Simulation summary

LaCuGa2Al4 (space group P4/mmm) was studied in PET-MAD-S 1.6 (machine-learned potential), where its shear modulus (Hill average) equals 49.18 GPa, its Young's modulus (Hill average) equals 122.8 GPa, its elastic constant C11 equals 142.2 GPa, its elastic constant C12 equals 33.95 GPa, its elastic constant C13 equals 60.00 GPa and its elastic constant C33 equals 145.8 GPa.